hydrogenated amorphous Si network (H12Si108) in which 10% of the atoms are H, one CH4 molecule, most favorable site in one cell, center to nearest glass atom 2.09 Å before insertion, shortest contact after insertion 2.06 Å for H–H, no thermal motion | r²SCAN+rVV10 (remark: a learned potential made the glass) | 7th highest harmonic vibrational wavenumber of the guest in the rigid glass 1300 cm-1 | 8th highest harmonic vibrational wavenumber of the guest in the rigid glass 1300 cm-1 | 9th highest harmonic vibrational wavenumber of the guest in the rigid glass 1290 cm-1 | 10th highest harmonic vibrational wavenumber of the guest in the rigid glass 380 cm-1 | 11th highest harmonic vibrational wavenumber of the guest in the rigid glass 280 cm-1 | 12th highest harmonic vibrational wavenumber of the guest in the rigid glass 240 cm-1
porous OSG (SiCOH) with CH3/Si = 2/3 (Si27C18O45H54 cell), one Xe atom, at the saddle point of the hop through one cell's limiting aperture, centered 2.39 Å from the closest atom of the undeformed glass, nearest contact Xe–H 3.01 Å | r²SCAN+rVV10 (remark: the glass is a bond-switching model; the gas only turns or shifts at the saddle; one of the path's saddles is unconfirmed, so the barrier may be too low; the top is approximate, as no saddle converged) | highest harmonic normal-mode frequency of the gas species with the glass network fixed 50 cm-1 | rigid-host harmonic frequency ω of guest mode 2 (in descending order of frequency) 40 cm-1
amorphous SiBCN with 8 at.% H (Si28B24N54C8H10 model), one NH3 molecule, at the saddle point of the hop through one cell's limiting aperture, centered 1.47 Å from the closest atom of the undeformed glass, nearest contact H–N 1.93 Å | r²SCAN+rVV10 (remark: the glass is a bond-switching model; for the intact gas, which may also react with the glass; the gas only turns or shifts at the saddle; counted from a lower form of the glass; a lower path may be missing) | 7th highest harmonic vibrational wavenumber of the guest in the rigid glass 560 cm-1 | 8th highest harmonic vibrational wavenumber of the guest in the rigid glass 470 cm-1 | 9th highest harmonic vibrational wavenumber of the guest in the rigid glass 410 cm-1 | 10th highest harmonic vibrational wavenumber of the guest in the rigid glass 310 cm-1 | 11th highest harmonic vibrational wavenumber of the guest in the rigid glass 250 cm-1
Al2SiO5 (amorphous), one H2 molecule, energetically preferred site in one glass model, centered 2.56 Å from the nearest atom of the unperturbed network, closest approach H–O at 2.24 Å, guest at rest | r²SCAN+rVV10 (remark: a learned potential made the glass) | highest harmonic normal-mode frequency of the gas species with the glass network fixed 4320 cm-1 | rigid-host harmonic frequency ω of guest mode 2 (in descending order of frequency) 530 cm-1 | harmonic wavenumber ν̃ of the 3rd highest guest mode in a rigid glass matrix 440 cm-1 | 4th highest harmonic vibrational wavenumber of the guest in the rigid glass 300 cm-1 | 5th highest harmonic vibrational wavenumber of the guest in the rigid glass 260 cm-1
amorphous Si4O5N2, one N2 molecule, at one cell's lowest site, centred 3.06 Å from the nearest atom of the undisturbed glass, closest contact N to O 2.93 Å, at rest | r²SCAN+rVV10 (remark: a learned potential made the glass) | highest harmonic normal-mode frequency of the gas species with the glass network fixed 2500 cm-1 | rigid-host harmonic frequency ω of guest mode 2 (in descending order of frequency) 130 cm-1 | harmonic wavenumber ν̃ of the 3rd highest guest mode in a rigid glass matrix 110 cm-1 | 4th highest harmonic vibrational wavenumber of the guest in the rigid glass 100 cm-1 | 5th highest harmonic vibrational wavenumber of the guest in the rigid glass 80 cm-1 | 6th highest harmonic vibrational wavenumber of the guest in the rigid glass 70 cm-1
amorphous SiO2 of low density, one Ne atom, at one cell's bottleneck, centred 2.93 Å from the nearest atom of the undisturbed glass, closest contact Ne to O 2.95 Å, at the transition state | r²SCAN+rVV10 (remark: the glass is a bond-switching model; a lower path may be missing; the top is approximate, as no saddle converged) | highest harmonic normal-mode frequency of the gas species with the glass network fixed 60 cm-1 | rigid-host harmonic frequency ω of guest mode 2 (in descending order of frequency) 40 cm-1
amorphous SiOCN with 11% H (modelled as Si40O40N18C10H14), one Kr atom, at one cell's bottleneck, in a ring of 8 Si, 1 C, 2 N and 5 O atoms, centred 2.12 Å from the nearest atom of the undisturbed glass, closest contact Kr to H 2.40 Å, at the transition state | r²SCAN+rVV10 (remark: the glass is a bond-switching model) | highest harmonic normal-mode frequency of the gas species with the glass network fixed 140 cm-1 | rigid-host harmonic frequency ω of guest mode 2 (in descending order of frequency) 130 cm-1
organosilicate glass (SiCOH) with one methyl group to three Si (modelled as Si30C10O55H30), one Kr atom, at one cell's bottleneck, in a ring of 11 Si and 11 O atoms, centred 1.21 Å from the nearest atom of the undisturbed glass, closest contact Kr to H 2.64 Å, at the transition state | r²SCAN+rVV10 (remark: the glass is a bond-switching model) | highest harmonic normal-mode frequency of the gas species with the glass network fixed 130 cm-1 | rigid-host harmonic frequency ω of guest mode 2 (in descending order of frequency) 80 cm-1